DFT results

According to a collision-limit estimate on ωB97M-V//PBE0-D3(BJ), the gas-phase reaction Ag(hfac)(OH2) → Ag(hfac) + H2O (hfac: hexafluoroacetylacetonato) (remark: not checked against measurements) has a log10 k∞ (s⁻¹), upper bound, 200 °C of 10.2, a log10 k∞ (s⁻¹), upper bound, 300 °C of 11.3 and a log10 k∞ (s⁻¹), upper bound, 400 °C of 12.0. At the a collision-limit estimate on CCSD(T)//PBE0-D3(BJ) level, the gas-phase reaction CoCp(C4H6) → Co(C4H6) + Cp (C4H6: butadiene) (remark: not checked against measurements; a ground state's spin is unsure; a large T1 diagnostic) shows a log10 k∞ (s⁻¹), upper bound, 200 °C of -31.2, a log10 k∞ (s⁻¹), upper bound, 300 °C of -22.0 and a log10 k∞ (s⁻¹), upper bound, 400 °C of -15.6. According to a collision-limit estimate on ωB97M-V//PBE0-D3(BJ), the gas-phase reaction Ir(acnac)3 → Ir(acnac)2 + acnac (acnac: 4-methylamino-3-penten-2-onato) (remark: not checked against measurements) has a log10 k∞ (s⁻¹), upper bound, 200 °C of -13.1, a log10 k∞ (s⁻¹), upper bound, 300 °C of -7.0 and a log10 k∞ (s⁻¹), upper bound, 400 °C of -2.7. According to a collision-limit estimate on ωB97M(2)//PBE0-D3(BJ), the gas-phase reaction Ti(C5Me5)(OH)3 → Ti(C5Me5)(OH)2 + OH (remark: not checked against measurements) has a log10 k∞ (s⁻¹), upper bound, 200 °C of -27.1, a log10 k∞ (s⁻¹), upper bound, 300 °C of -19.1 and a log10 k∞ (s⁻¹), upper bound, 400 °C of -13.5. At the a collision-limit estimate on ωB97M(2)//PBE0-D3(BJ) level, the gas-phase reaction BaMe2 → BaMe + Me (remark: not checked against measurements) shows a log10 k∞ (s⁻¹), upper bound, 200 °C of -4.9, a log10 k∞ (s⁻¹), upper bound, 300 °C of -1.2 and a log10 k∞ (s⁻¹), upper bound, 400 °C of 1.4. At the a collision-limit estimate on PBE0-D3(BJ) level, the gas-phase reaction SiMe3(iPr-amd) → SiMe3 + iPr-amd (iPr-amd: N,N'-diisopropylacetamidinato) (remark: not checked against measurements) shows a log10 k∞ (s⁻¹), upper bound, 200 °C of -19.3, a log10 k∞ (s⁻¹), upper bound, 300 °C of -12.3 and a log10 k∞ (s⁻¹), upper bound, 400 °C of -7.4. At the a collision-limit estimate on ωB97M-V//PBE0-D3(BJ) level, the gas-phase reaction SiF3(OSiMe3) → SiF3 + OSiMe3 (remark: not checked against measurements) shows a log10 k∞ (s⁻¹), upper bound, 200 °C of -48.3, a log10 k∞ (s⁻¹), upper bound, 300 °C of -36.5 and a log10 k∞ (s⁻¹), upper bound, 400 °C of -28.2. At the a collision-limit estimate on ωB97M-V//PBE0-D3(BJ) level, the gas-phase reaction Ru(MeCp)2 → Ru(MeCp) + MeCp (remark: not checked against measurements; unsure, as CCSD(T) disagrees) shows a log10 k∞ (s⁻¹), upper bound, 200 °C of -41.0, a log10 k∞ (s⁻¹), upper bound, 300 °C of -30.1 and a log10 k∞ (s⁻¹), upper bound, 400 °C of -22.3. At the a collision-limit estimate on r2SCAN-D4//PBE0-D3(BJ) level, the gas-phase reaction ZnMe(OCH2CF3) → ZnMe + OCH2CF3 (remark: not checked against measurements) shows a log10 k∞ (s⁻¹), upper bound, 200 °C of -22.8, a log10 k∞ (s⁻¹), upper bound, 300 °C of -15.6 and a log10 k∞ (s⁻¹), upper bound, 400 °C of -10.5. At the a collision-limit estimate on PBE0-D3(BJ) level, the gas-phase reaction InBr3(py) → InBr3 + pyridine (py: pyridine) (remark: not checked against measurements) shows a log10 k∞ (s⁻¹), upper bound, 200 °C of 4.2, a log10 k∞ (s⁻¹), upper bound, 300 °C of 6.6 and a log10 k∞ (s⁻¹), upper bound, 400 °C of 8.3. According to a collision-limit estimate on ωB97M-V//PBE0-D3(BJ), the gas-phase reaction [WCl5]2 → 2 WCl5 (remark: not checked against measurements; a ground state's spin is unsure; spin-orbit coupling is treated only roughly) has a log10 k∞ (s⁻¹), upper bound, 200 °C of 11.7 and a log10 k∞ (s⁻¹), upper bound, 300 °C of 13.0. According to a collision-limit estimate on r2SCAN-D4//PBE0-D3(BJ), the gas-phase reaction Sc(iPr)Cl2 → ScCl2 + iPr (remark: not checked against measurements) has a log10 k∞ (s⁻¹), upper bound, 200 °C of -8.2, a log10 k∞ (s⁻¹), upper bound, 300 °C of -3.5 and a log10 k∞ (s⁻¹), upper bound, 400 °C of -0.2. According to a collision-limit estimate on ωB97M-V//PBE0-D3(BJ), the gas-phase reaction ScBr3 → ScBr2 + Br (remark: not checked against measurements; unsure, as CCSD(T) disagrees) has a log10 k∞ (s⁻¹), upper bound, 200 °C of -27.9, a log10 k∞ (s⁻¹), upper bound, 300 °C of -20.1 and a log10 k∞ (s⁻¹), upper bound, 400 °C of -14.5. At the a collision-limit estimate on PBE0-D3(BJ) level, the gas-phase reaction ZnH(SH) → ZnH + SH (remark: not checked against measurements) shows a log10 k∞ (s⁻¹), upper bound, 200 °C of -22.4, a log10 k∞ (s⁻¹), upper bound, 300 °C of -15.6 and a log10 k∞ (s⁻¹), upper bound, 400 °C of -10.8. According to a collision-limit estimate on ωB97M-V//PBE0-D3(BJ), the gas-phase reaction [GeH2]2 → 2 GeH2 (remark: not checked against measurements; unsure, as CCSD(T) disagrees) has a log10 k∞ (s⁻¹), upper bound, 200 °C of -0.1, a log10 k∞ (s⁻¹), upper bound, 300 °C of 2.8 and a log10 k∞ (s⁻¹), upper bound, 400 °C of 4.9. At the a collision-limit estimate on r2SCAN-D4//PBE0-D3(BJ) level, the gas-phase reaction SnMe(NMe2)3 → Sn(NMe2)3 + Me (remark: not checked against measurements) shows a log10 k∞ (s⁻¹), upper bound, 200 °C of -5.3, a log10 k∞ (s⁻¹), upper bound, 300 °C of -1.2 and a log10 k∞ (s⁻¹), upper bound, 400 °C of 1.7. At the a collision-limit estimate on ωB97M(2)//PBE0-D3(BJ) level, the gas-phase reaction Ag(NMe2) → Ag + NMe2 (remark: not checked against measurements) shows a log10 k∞ (s⁻¹), upper bound, 200 °C of 3.4, a log10 k∞ (s⁻¹), upper bound, 300 °C of 5.6 and a log10 k∞ (s⁻¹), upper bound, 400 °C of 7.2. At the a collision-limit estimate on ωB97M(2)//PBE0-D3(BJ) level, the gas-phase reaction Fe(acac)3 → Fe(acac)2 + acac (acac: acetylacetonato) (remark: not checked against measurements; a ground state's spin is unsure) shows a log10 k∞ (s⁻¹), upper bound, 200 °C of -2.6, a log10 k∞ (s⁻¹), upper bound, 300 °C of 1.4 and a log10 k∞ (s⁻¹), upper bound, 400 °C of 4.2. According to a collision-limit estimate on r2SCAN-D4//PBE0-D3(BJ), the gas-phase reaction [Zn(NH2)2]2 → 2 Zn(NH2)2 (remark: not checked against measurements) has a log10 k∞ (s⁻¹), upper bound, 200 °C of 3.8, a log10 k∞ (s⁻¹), upper bound, 300 °C of 6.5 and a log10 k∞ (s⁻¹), upper bound, 400 °C of 8.3. At the a collision-limit estimate on ωB97M-V//PBE0-D3(BJ) level, the gas-phase reaction PtI → Pt + I (remark: not checked against measurements; spin-orbit coupling is treated only roughly; a ground state's spin is unsure; the program warned about an electronic state) shows a log10 k∞ (s⁻¹), upper bound, 200 °C of -8.8, a log10 k∞ (s⁻¹), upper bound, 300 °C of -4.7 and a log10 k∞ (s⁻¹), upper bound, 400 °C of -1.8. According to a collision-limit estimate on CCSD(T)//PBE0-D3(BJ), the gas-phase reaction [GaEt]2 → 2 GaEt (remark: not checked against measurements; at the collision or kT/h limit) has a log10 k∞ (s⁻¹), upper bound, 200 °C of 13.0, a log10 k∞ (s⁻¹), upper bound, 300 °C of 13.1 and a log10 k∞ (s⁻¹), upper bound, 400 °C of 13.1. At the a collision-limit estimate on ωB97M-V//PBE0-D3(BJ) level, the gas-phase reaction GaCl2(Me-amd) → GaCl(Me-amd) + Cl (Me-amd: N,N'-dimethylacetamidinato) (remark: not checked against measurements) shows a log10 k∞ (s⁻¹), upper bound, 200 °C of -31.6, a log10 k∞ (s⁻¹), upper bound, 300 °C of -23.1 and a log10 k∞ (s⁻¹), upper bound, 400 °C of -17.1. According to a collision-limit estimate on ωB97M(2)//PBE0-D3(BJ), the gas-phase reaction CoCp(C2H4)(CO) → CoCp(C2H4) + CO (remark: not checked against measurements; far from the other functionals) has a log10 k∞ (s⁻¹), upper bound, 200 °C of -13.2, a log10 k∞ (s⁻¹), upper bound, 300 °C of -7.6 and a log10 k∞ (s⁻¹), upper bound, 400 °C of -3.7. According to a collision-limit estimate on ωB97M(2)//PBE0-D3(BJ), the gas-phase reaction SnH2(PH3) → SnH2 + PH3 (remark: not checked against measurements) has a log10 k∞ (s⁻¹), upper bound, 200 °C of 9.4, a log10 k∞ (s⁻¹), upper bound, 300 °C of 10.6 and a log10 k∞ (s⁻¹), upper bound, 400 °C of 11.3.